Simulation summary

a free-standing ZrO2 slab (parent phase: polar orthorhombic Pca21, orientation: (010), cation layers: 6) (polar axis c, with 2 NH3 taken up on each face per 27 Å² cell) was studied in LDA on r²SCAN+rVV10 geometries (remark: not checked against measurements; sensitive to the arrangement of H), where its abs. face-to-face vacuum-level offset equals 0.00 eV.
gaseous ZrBr was studied in ωB97M(2)//PBE0-D3(BJ) (remark: spin-orbit coupling is treated only roughly; a ground state's spin is unsure), where its relative energy of the broken-symmetry doublet (quartet = 0) equals 10.0 kJ/mol.
Within r²SCAN+rVV10//rev-vdW-DF2, SiH2I(a) → SiHI(a) + H(a) on the Mo(110) facet (remark: the same calculation in rev-vdW-DF2 missed its lab check) is found to have an energy barrier for the surface reaction from the adsorbed initial state of 0.11 eV.
Within r²SCAN + Landauer transport, Cu substituting for Al at the asymmetric 31° grain boundary (-5 -3 4)/(-3 2 1) in θ-CuAl2 (lowest arrangement found, 1.81 antisite atoms per nm²) (remark: this method missed its lab check on pure metals' clean boundaries; includes any change in the boundary's own structure) is found to have a ΔRA relative to the clean boundary of 0.047 fΩ m².
Within r²SCAN, an O atom (bonded to 3 In and 1 Zn; 2.76 Å from the defect) at an O vacancy (charge 0; the missing O was bonded to 3 In; nearest metals In at 1.8 Å, In at 2.3 Å, In at 2.3 Å, Ga at 3.6 Å and Zn at 3.6 Å) in amorphous InGaZnO4 of low density (5.53 g/cm³) (remark: not checked against measurements; a learned potential made the glass; with the core hole its sign may differ) is found to have an initial-state ΔBE(O 1s) vs. the O mean in the defect-free film of -0.06 eV and an initial-state contribution to the O 1s binding energy shift, referenced to the same atom with no defect present of 0.52 eV.
gaseous AsH2(SiMe3) (name: (trimethylsilyl)arsine) was studied in ωB97M-V//ωB97X-D3(BJ) (remark: not checked against measurements), where its vertical ionization energy equals 8.89 eV and its ionization energy (adiabatic) equals 8.12 eV.
Within harmonic transition-state theory on rev-vdW-DF2, the surface reaction Ta(NH)I5(ads) + H(ads) → Ta(NH)I4(ads) + HI(ads) on N-terminated ε-TaN(10-11) (remark: this method missed its lab check on barriers; a pose with a barely broken bond is lower; the barrier may be far too high, as the path may not begin at the reactant's lowest pose; probably too high; only an estimate, as no saddle converged) is found to have a log10 of the forward rate constant in site⁻¹ s⁻¹ at 200 °C and unit coverages of -8.1, a log10 of the forward rate constant in site⁻¹ s⁻¹ at 300 °C and unit coverages of -4.0 and a log10 of the forward rate constant in site⁻¹ s⁻¹ at 400 °C and unit coverages of -1.1.
Cl substitutionals on Si sites at the (011) TB in C54 TiSi2 (3.53 solute atoms per nm², with a the shortest axis and c the longest) was studied in PBEsol + Landauer transport (remark: the same calculation in r2SCAN missed its lab check on pure metals' clean boundaries), where its ΔRA relative to the clean boundary equals 1.32 fΩ m², its Sharvin-corrected specific resistance equals 2.10 fΩ m², its electron reflection coefficient R (mean) equals 56.2 % and its specific Landauer conductance (per unit area) equals 0.2675 ×10¹⁵ S/m².
Within optB88-vdW//r²SCAN+rVV10, tetrakis(dimethylamido)hafnium adsorbed on a full inhibitor layer of butylphosphonic acid (bound by BuPO3H2 + H* → PC4H10O3* + H2; 5.1 per nm²), less one molecule per cell, on silicon (100) surface, 2×1 dimer reconstruction, with one hydrogen atom on each dimer atom (1.18 nm² cell) (remark: not checked against measurements) is found to have a molecular ΔE_ads (negative for binding) of -0.97 eV.
Within r²SCAN+rVV10, Al-doped tetragonal (P42/nmc) Hf0.5Zr0.5O2 with Al on 12.5% of cation sites and compensating vacancies on 3.12% of O sites (clamped to the polar phase's (001) plane at +2% biaxial strain, in its own lowest orientation, one quasi-random Hf14Zr14Al4O62 cell) (remark: the tetragonal cell is distorted, and is tetragonal only on average) is found to have a mean Born dynamical charge of Al of 3.15 e, a mean Born dynamical charge of Hf of 5.11 e, a mean Born dynamical charge of Zr of 5.21 e and a mean Born dynamical charge of O of -2.53 e.
the reactant complex of the gas-phase reaction Si(OCH3)3(CH2CH2CH3) + Si(OH)3(Si(OH)3) → Si(OCH3)2(Si(OH)3)(CH2CH2CH3) + Si(OH)3(OCH3) (singlet; second reactant: a molecular model of an oxygen vacancy, which is an Si-Si bond; surface modeled: silica) was studied in ωB97X-D3(BJ), where its entropy relative to the separated reactants at 298 K and 1 bar equals -201.4 J/(mol K) and its net Hirshfeld charge on the first reactant moiety equals 0.18 e.
the surface reaction Mo(NH)I3(ads) → MoI3(ads) + NH(ads) on Mo/N-terminated β-Mo2N(001) was studied in harmonic transition-state theory on r²SCAN+rVV10//rev-vdW-DF2 (remark: the same calculation in rev-vdW-DF2 missed its lab check on barriers; the program warned about an electronic state; only an estimate, as no saddle converged), where its log10 of the forward rate constant in s⁻¹ at 200 °C equals 3.7, its log10 of the forward rate constant in s⁻¹ at 300 °C equals 5.3 and its log10 of the forward rate constant in s⁻¹ at 400 °C equals 6.5.
Within rev-vdW-DF2, Cu in place of one Co atom 0.7 Å below the Si-terminated CoSi2(111) surface (remark: this method missed its lab check on pure metals; the thin clean slab is slightly more stable with its upper planes slid) is found to have a Cu_Co defect formation energy (μ_Cu from solid Cu, μ_Co from ferromagnetic bulk Co) of 0.90 eV and an E_segr from a like site at 3.8 Å depth to this site (negative if exothermic) of -0.48 eV.
CHCHC(CHC)CHCH* + O* -> CHCHC(CHC)CHC* + OH* on Ni (111) was studied in harmonic transition-state theory on optB88-vdW//rev-vdW-DF2 (remark: the same calculation in rev-vdW-DF2 missed its lab check on barriers), where its log10 of the forward rate constant in site⁻¹ s⁻¹ at 200 °C and unit coverages equals -0.6, its log10 of the forward rate constant in site⁻¹ s⁻¹ at 300 °C and unit coverages equals 1.8, its log10 of the forward rate constant in site⁻¹ s⁻¹ at 400 °C and unit coverages equals 3.6 and its log10(k_rev/s⁻¹) at 300 °C, per site at unit coverages equals 3.2.
Within ωB97M-V//r²SCAN+rVV10, the etch step *YF2 + *O + HF(g) + H2O(g) → *YF2-F + *O-H + H2O(g) (HF splitting its H-F bond over YF2 and O, with H2O as the proton's relay) on fluorinated bixbyite Y2O3(111), with 3.1 bridging F per nm² (1.94 nm² cell) (remark: not checked against measurements; no saddle was found; the barrier from the intact adsorbed state is unknown) is found to have an overall energy barrier, desorption included (largest energy rise from any state to any later state) of 1.12 eV.
a layer of atomically adsorbed carbon on the (110) face of tetragonal MoSi2 terminated by molybdenum and silicon (1.25 nm² cell) was studied in optB88-vdW//rev-vdW-DF2 (remark: not checked against measurements), where its mean formation energy per adsorbate at 0.8 per nm², against CH4(g) and H2(g) equals 1.38 eV, its mean formation energy per adsorbate at 2.4 per nm², against CH4(g) and H2(g) equals 1.46 eV and its mean formation energy per adsorbate at 4.0 per nm², against CH4(g) and H2(g) equals 1.77 eV.
Ga in place of one Ru atom 2.1 Å below the Al/Ru-terminated RuAl(110) surface was studied in r²SCAN+rVV10 on rescaled rev-vdW-DF2 geometries (remark: the same calculation in rev-vdW-DF2 missed its lab check on pure metals; the slab may have a lower magnetic state), where its substitution energy of Ga for Ru (Ga referenced to gas-phase GaH3 minus 3/2 H2, Ru to solid Ru) equals -1.44 eV and its E_segr from a like site at 4.2 Å depth to this site (negative if exothermic) equals -0.34 eV.
Within r²SCAN + a Boltzmann size-effect model, L12 In3Y ((111) top surface, current along [10-1], single crystal with fully diffuse surfaces) (remark: not checked against measurements; its bulk resistivity comes from a calculation that missed its lab check) is found to have an electrical resistivity as a 5 nm thin film at 295 K of 22.5 μΩ·cm, an electrical resistivity as a 10 nm thin film at 295 K of 18.2 μΩ·cm and an electrical resistivity as a 20 nm thin film at 295 K of 15.7 μΩ·cm.
Within HSE, Sb on Cd's site in zinc-blende CdS [F-43m] is found to have a dNN(Sb–S) at q = +3 of 2.38 angstrom, a Sb displacement from the ideal lattice site, charge state +3 of 0.01 angstrom, a dNN(Sb–S) at q = +2 of 2.50 angstrom, a Sb displacement from the ideal lattice site, charge state +2 of 0.04 angstrom, a dNN(Sb–S) at q = +1 of 2.55 angstrom and a Sb displacement from the ideal lattice site, charge state +1 of 0.17 angstrom.
the surface reaction cyclo[CH(CH2CH3)CH2CH2CH2CH2](ads) → cyclo[C(CH2CH3)CH2CH2CH2CH2](ads) + H(ads) on Ir(111) was studied in rev-vdW-DF2 (remark: not checked against measurements), where its reaction energy with each species adsorbed separately equals 0.13 eV.
A C atom (bonded to 3 H and C; one of 2 alike) of gaseous diethyl ether (Et2O) (isolated molecule) was studied in PBEsol ΔSCF on r²SCAN+rVV10 geometries, where its vacuum-referenced C 1s core-level binding energy calibrated against one experimental peak equals 290.65 eV and its ΔEB(C 1s) relative to C bound to 4 H in CH4(g) equals -0.19 eV.
An ordered monolayer of the phosphonic acid C10H6F17O3P (R-PO(OH)2 → RPO3H* + H*, R = 1H,1H,2H,2H-perfluorodecyl, H* on a surface anion) on clean monoclinic WO3(001) was studied in rev-vdW-DF2 (remark: not checked against measurements; a small difference, which magnifies errors; at one density or more, protons moved, so the layer isn't quite the equation's product), where its differential reaction energy per molecule from 1.84 to 3.69 molecules/nm² (negative = favorable) equals -2.6 eV.
The reaction Hf(OiPr)4 → C12H27HfO4* + H* (by C-H scission; Hf(OiPr)4 = tetraisopropoxohafnium) at a full inhibitor layer of butanethiol (bound by BuSH → C4H9S* + ½ H2; 6.1 per nm²) on bare Cu(111) (1.48 nm² cell) was studied in r²SCAN+rVV10 (remark: not checked against measurements; a surface atom is drawn up, over an unknown barrier; from a constrained structure, not a true saddle), where its ΔETS (vs. separated reactants) equals 3.03 eV, its surface reaction barrier starting from the adsorbed state equals 3.71 eV and its inhibitor-induced shift in transition-state energy (inhibited minus uninhibited surface, each at its best site) equals 4.05 eV.
The point defect K(Si) in ordered Ge0.25Si0.75 [P-4m2] (an ordered alloy, on the 2g site with 2 Si + 2 Ge neighbours at a mean 2.38 Å) was studied in DD-RSH-CAM (remark: this charge state isn't settled), where its dNN(K–Si) at q = +2 equals 2.93 angstrom and its K displacement from the ideal lattice site, charge state +2 equals 0.74 angstrom.
The point defect P(O) in rutile TiO2 (with the pure elements as reservoirs) was studied in rev-vdW-DF2 with HSE06 band edges (remark: an unsure finite-size correction; not checked against measurements), where its defect formation energy at mid-gap equals -1.60 eV and its stable charge state q at midgap EF equals 7 e.
Within r²SCAN+rVV10, a regular Si-O bond near the interface of amorphous SiO2 on amorphous InGaZnO4 (model 2) (2.1 Å into the amorphous SiO2 from interface 1, total charge 0, reaction: Si-O + HCl → Si-Cl + H-O) (remark: one path at one site in one model; may include a change elsewhere in the stack; not checked against measurements) is found to have an activation energy of the forward reaction of 1.54 eV, a barrier height for the reverse reaction of 0.25 eV and a reaction energy of 1.30 eV.
Within r²SCAN+rVV10, one Y atom on free-standing monolayer 1H-MoS2 with a 21.8° tilt boundary of pentagons and heptagons, with S-S bonds (where it lands, in a periodic sheet of 120 atoms) (remark: the cell has a second, opposite boundary) is found to have an ε_HOMO relative to E_vac on the atom's side of -4.91 eV and a bottom empty electronic level, measured from the vacuum level on the side where the atom sits of -4.71 eV.
A Zn atom (bonded to 4 O; 3.91 Å from the defect) at an O vacancy holding one H (charge -1; as H on metal; the missing O was bonded to 3 In; nearest metals In at 2.1 Å, In at 2.1 Å, In at 2.3 Å, In at 3.5 Å and Zn at 3.5 Å) in amorphous oxide of In and Zn in the atomic ratio 1:5 was studied in r²SCAN (remark: not checked against measurements; a learned potential made the glass; it may ionize in a larger cell; metals trap two of the electrons, and in HSE06 such forms are almost never as stable as charge +1; without the cell's charged background, about 0.2 eV higher per unit of positive charge; with the core hole its sign may differ), where its initial-state ΔBE(Zn 1s) vs. the Zn mean in the defect-free film equals -0.34 eV and its initial-state contribution to the Zn 1s binding energy shift, referenced to the same atom with no defect present equals -0.03 eV.
An unsupported (0001) film with a thickness of 2.98 nm, made of WC [P-6m2] (21 atomic layers, both faces W-terminated, 300 K, current along [1-100]) was studied in PBEsol + non-self-consistent spin-orbit coupling on rescaled r²SCAN geometries (remark: not checked against measurements), where its width-normalized ballistic conductance equals 12.8 G₀/nm, its area-normalized ballistic conductance equals 0.333 ×10¹⁵ S/m², its conductance per unit cross section relative to bulk in the ballistic limit equals 1.12 and its σ/σ_bulk in the constant relaxation time approximation with τ = τ_bulk equals 1.08.
The (H(i) + H(i)) complex in hexagonal BN (at the measured lattice, charge -1, spin 1/2, about C2h symmetry) was studied in r²SCAN on HSE06 geometries (remark: this charge is never the stable one), where its integrated spin density summed over all B sites equals 0.39 electrons, its integrated spin density summed over all H sites equals 0.40 electrons and its integrated spin density summed over all N sites equals 0.21 electrons.
Cu4Ti [Pnma] (r2SCAN structure, axes b < a < c) was studied in r²SCAN, where its ρ₀λ product along a (constant mean free path approximation) equals 17.6 ×10⁻¹⁶ Ω m², its b-axis ρ₀λ figure of merit in the constant-mean-free-path approximation equals 12.4 ×10⁻¹⁶ Ω m², its c-axis ρ₀λ figure of merit in the constant-mean-free-path approximation equals 18.9 ×10⁻¹⁶ Ω m² and its ρ×λ figure of merit (constant mean free path, from the isotropic average of the conductivity tensor) equals 15.7 ×10⁻¹⁶ Ω m².
Within HSE, Al,Ti-codoped polar orthorhombic (Pca2_1) HfO2 with Al on 6.25% and Ti on 3.12% of the cation sites and compensating vacancies on 1.56% of the O sites (stress-free, one quasi-random Hf29Al2TiO63 cell) (remark: not checked against measurements) is found to have an a-axis length of 5.252 angstrom, a b-axis lattice constant of 4.999 angstrom and a lattice constant c of 5.046 angstrom.